Computed values

crystal & space group & system & theory & remark & result & expt. \\
\hline
K2Se3(110) (Cmc21)/BaF2(111) (Fm-3m) interface & - & - & r²SCAN+rVV10 & - & interface separation energy 0.249 J/m^2; smallest cross-interface atomic separation 2.55 Å; interfacial dipole shift -0.102 eV & - \\
Pnma CaSnO3(001) on P63/m Si3N4(10-10) & - & - & r²SCAN+rVV10 with HSE06 band edges & - & band offset VBM(CaSnO3) − VBM(Si3N4) -2.03 eV; band offset CBM(CaSnO3) − CBM(Si3N4) -3.61 eV & - \\
NbN(10-10) (P-6m2)/FeB(210) (Pnma) interface & - & - & r²SCAN+rVV10 & - & interface separation energy 1.86 J/m^2; smallest cross-interface atomic separation 1.54 Å; Φ(NbN) − Φ(FeB) 0.506 eV & - \\
bilayer with HfS2 on top of MoS2 & - & - & r²SCAN+rVV10 with HSE06 band edges & this method failed a lab check: barrier for holes & band offset VBM(MoS2) − VBM(HfS2) 0.630 eV & - \\
ZrS2(0001) (P-3m1)/BN(0001) (P63/mmc) interface, fit 2 & - & - & r²SCAN+rVV10 with HSE06 band edges & - & band offset VBM(ZrS2) − VBM(BN) -0.135 eV; band offset CBM(ZrS2) − CBM(BN) -3.98 eV & - \\
MoTe2(0001) (P63/mmc)/SrGeTeO6(11-20) (P312) interface, fit 2 & - & - & r²SCAN+rVV10 & - & interface separation energy 0.324 J/m^2; smallest cross-interface atomic separation 3.08 Å; interfacial dipole shift -0.234 eV & - \\
Cs2PtC2(11-20) (P-3m1) covered by Mo2C(010) (Pbcn) & - & - & r²SCAN+rVV10 with HSE06 band edges & this method failed a lab check: a barrier's change between two metals on one substrate & n-type Schottky barrier 0.759 eV; p-type Schottky barrier 0.755 eV & - \\
Fm-3m TaC(100) on P42/nmc HfO2(001) & - & - & r²SCAN+rVV10 & this method failed a lab check: work of separation & interface separation energy 2.00 J/m^2 & - \\
hexagonal Nb2CP & P63/mmc, No. 194 & (20-21) surface & DFT-r2SCAN & - & surface energy 2.1 J/m^2 & - \\
Fm-3m Cu(100) on Pm-3m ScF3(100) & - & - & r²SCAN+rVV10 & - & smallest cross-interface atomic separation 2.10 Å; interfacial dipole shift -0.235 eV & - \\
tetragonal Mn2FeAl3 & P4/mmm, No. 123 & - & DFT-r2SCAN & - & max. atomic moment 2.83 Bohr magnetons; saturation magnetic polarisation Js 0.44 T; absolute DOS spin polarization at EF 8 %; magnetic energy difference ΔE = E_other − EFM (lowest-energy other order) -40 meV per magnetic atom & - \\
Ta(110) (Im-3m)/LiAlSi(110) (F-43m) interface & - & - & r²SCAN+rVV10 & this method failed a lab check: work of separation & interface separation energy 3.12 J/m^2 & - \\
C2/c LiTa3O8(010) on P63mc GaN(10-10) & - & - & r²SCAN+rVV10 with HSE06 band edges & - & band offset VBM(LiTa3O8) − VBM(GaN) -2.55 eV; band offset CBM(LiTa3O8) − CBM(GaN) -0.841 eV & - \\
P4132 Nb3Al2C(100) on I41/amd Zr9S2(001) & - & - & r²SCAN+rVV10 & - & interface separation energy 4.27 J/m^2; smallest cross-interface atomic separation 2.18 Å; Φ(Nb3Al2C) − Φ(Zr9S2) 0.457 eV & - \\
Fm-3m Cu(110) on I23 Bi12SiO20(110) & - & - & r²SCAN+rVV10 & - & smallest cross-interface atomic separation 1.92 Å; interfacial dipole shift 0.543 eV & - \\
Pt2Te3(0001) (R-3m)/Zr3Al3C5(0001) (P63/mmc) interface & - & - & r²SCAN+rVV10 & - & interface separation energy 1.34 J/m^2; smallest cross-interface atomic separation 2.71 Å; Φ(Pt2Te3) − Φ(Zr3Al3C5) 1.89 eV & - \\
ZnS0.6875Te0.3125/Hg0.0625Zn0.9375Se0.9375Te0.0625 on ZnSe(110) & - & - & HSE06 + SOC & - & band offset CBM(Hg0.0625Zn0.9375Se0.9375Te0.0625) − CBM(ZnS0.6875Te0.3125) -0.139 eV; band offset VBM(ZnS0.6875Te0.3125) − VBM(Hg0.0625Zn0.9375Se0.9375Te0.0625) 0.144 eV; computed band gap of ZnS0.6875Te0.3125 1.96 eV; computed band gap of Hg0.0625Zn0.9375Se0.9375Te0.0625 1.97 eV & - \\
Cu3Au(111) on PbF2(111) (fluorite structure) & - & - & r²SCAN+rVV10 & this method failed a lab check: a work of adhesion's change between two substrates & work of interfacial separation per unit area 0.650 J/m^2; W_adh (upper limit 2 × metal surface energy) 0.649 J/m^2; equilibrium contact angle 127 ° & - \\
Mo3Te4(11-20) (R-3)/TiAl3(101) (I4/mmm) interface & - & - & r²SCAN+rVV10 & - & interface separation energy 1.87 J/m^2; smallest cross-interface atomic separation 2.55 Å; Φ(Mo3Te4) − Φ(TiAl3) 0.691 eV & - \\
ScAs on GaAs(110) & - & - & r²SCAN with HSE06 band edges & this method failed a lab check: a barrier's change between two contacts on one III–V crystal; this method failed a lab check: a barrier's change between two nitrides or other such compounds on Si or Ge & n-type Schottky barrier 0.816 eV; p-type Schottky barrier 0.410 eV & ScAs on GaAs: Schottky barrier for electrons = 0.81 eV (n-type) \\
RuGa2(001) (Fddd)/InP(111)A (F-43m) interface, fit 2 & - & - & r²SCAN+rVV10 & - & interface separation energy 1.96 J/m^2; smallest cross-interface atomic separation 2.25 Å; interfacial dipole shift -0.538 eV & - \\
ZrO2 with an Y3Au overlayer & - & - & r²SCAN with HSE06 band edges & a learned potential made the glass; doubtful & p-type Schottky barrier 4.31 eV & - \\
Zn2SiO4 & I-42d & - & DFT-HSE06 & - & computed minimum direct energy gap 4.81 eV & Zn2SiO4 (willemite, R-3): band gap = 5.4 eV \\
SrSn0.25Zr0.75O3/Ba0.5Ca0.5Zr0.25Hf0.75O3 heterojunction, coherently strained to (001)-oriented SrSn0.25Zr0.75O3 & - & - & a dielectric-dependent hybrid + SOC & - & band offset VBM(SrZr0.75Sn0.25O3) − VBM(Ba0.5Ca0.5Zr0.25Hf0.75O3) -0.0267 eV; computed band gap of SrSn0.25Zr0.75O3 6.24 eV; computed band gap of Ba0.5Ca0.5Zr0.25Hf0.75O3 5.91 eV & - \\
Ga0.875In0.125As/In0.0625Al0.9375As0.75Sb0.25 heterojunction, coherently strained to (001)-oriented GaAs & - & - & HSE06 + SOC & - & band offset CBM(In0.0625Al0.9375As0.75Sb0.25) − CBM(In0.125Ga0.875As) 0.214 eV; band offset VBM(In0.125Ga0.875As) − VBM(In0.0625Al0.9375As0.75Sb0.25) 0.0726 eV; computed band gap of Ga0.875In0.125As 1.09 eV; computed band gap of In0.0625Al0.9375As0.75Sb0.25 1.38 eV & - \\
Mg2Ge(110) (Fm-3m)/YPtSb(110) (F-43m) interface & - & - & r²SCAN+rVV10 with HSE06 band edges & - & band offset VBM(Mg2Ge) − VBM(YPtSb) -0.689 eV; band offset CBM(Mg2Ge) − CBM(YPtSb) -0.910 eV & - \\
P63/mmc Mg(0001) on P63/mmc LiO(0001) & - & - & r²SCAN+rVV10 & this method failed a lab check: work of separation & interface separation energy 9.65 J/m^2 & - \\
ZrS3(001) (P21/m)/ZnS(110) (F-43m) interface & - & - & r²SCAN+rVV10 with HSE06 band edges & - & band offset VBM(ZrS3) − VBM(ZnS) -0.769 eV; band offset CBM(ZrS3) − CBM(ZnS) -2.21 eV & - \\
bilayer with GaSe on top of HfNI & - & - & r²SCAN+rVV10 with HSE06 band edges & this method failed a lab check: barrier for holes & band offset VBM(HfNI) − VBM(GaSe) 1.11 eV & - \\
SrHfO3(010) (Pnma)/BaTiO3(100) (P4mm) interface & - & - & r²SCAN+rVV10 & - & interface separation energy 3.10 J/m^2; smallest cross-interface atomic separation 1.92 Å; interfacial dipole shift -2.83 eV & - \\
Pt(111) (Fm-3m)/NaTlO2(10-14) (R-3m) interface & - & - & r²SCAN+rVV10 & this method failed a lab check: work of separation & interface separation energy 1.34 J/m^2 & - \\
MgGeAs2(001) (I-42d)/MoTe2(0001) (P63/mmc) interface, fit 2 & - & - & r²SCAN+rVV10 & - & interface separation energy 0.296 J/m^2; smallest cross-interface atomic separation 3.03 Å; interfacial dipole shift 0.144 eV & - \\